Calculated properties

- CuAuO₂ (copper gold oxide) (P6₃/mmc, hexagonal), (101̄0) surface plane, film 5.2 angstroms in thickness: r2SCAN+D4 (remark: doubtful: it includes the strain energy of another functional's geometry) surface energy 0.7 J/m2
- Fr₄NaLi₃Te₄ (francium sodium lithium telluride) (I4̄2m, tetragonal): hybrid DFT (HSE06) volume 38 Å³/atom
- PdAl2 (Fm-3m): hybrid DFT (HSE06) (remark: doubtful) density of states within about 0.4 eV of the Fermi level 0.285 states/eV per atom
- Mn₂FeGaC (manganese iron gallium carbide) (P4/mmm, tetragonal), neutral v(Fe) center, 30-atom supercell: r2SCAN+rVV10 density of states within about 0.4 eV of the Fermi level 0.454 states/eV per atom, spin polarisation near the Fermi level -25.83 %, net spin moment of the cell 48.3 μB, largest spin moment on one atom 3.192 μB
- CrCo2 (Cmcm), (010) surface, 6.4 Å film: optB86b-vdW+SOC (remark: doubtful: it includes the strain energy of another functional's geometry) surface energy 3.5 J/m2
- silver gallium telluride (I4̄2d, tetragonal), Hg(Ga) center, substituted fraction x = 1/8: r2SCAN+SOC (remark: doubtful: it includes the strain energy of another functional's geometry) substitution energy 0.9 eV
- Ag₉Cu intermetallic (P4/m, tetragonal), (110) surface plane, film 13.5 angstroms in thickness: DFT (PBEsol) density of states within about 0.2 eV of the Fermi level 0.287 states/eV per atom
- B19 TiAu martensite(100) slab, film 9.2 angstroms in thickness: DFT (PBEsol) magnetic moment 0.4 μB/atom
- barium metaniobate(100) slab (Pbam, orthorhombic), film 6.1 angstroms in thickness: HSEsol (remark: doubtful: it includes the strain energy of another functional's geometry) surface energy 0.8 J/m2
- SrCoNiP₂ (strontium cobalt nickel phosphide) (I4̄m2, tetragonal): DFT-LDA (remark: doubtful: it includes the strain energy of another functional's geometry) formation energy -0.9 eV/atom
- TiMnRuSi (titanium manganese ruthenium silicide) (F4̄3m, cubic): r2SCAN-L density of states within about 0.4 eV of the Fermi level 0.740 states/eV per atom, spin polarisation near the Fermi level -75.70 %, largest spin moment on one atom 1.028 μB
- ScAu₂AgGa₂ intermetallic (P3̄m1, trigonal), (112̄0) surface plane, film 8.9 angstroms in thickness: DFT (PBEsol) theoretical band gap 0.0 eV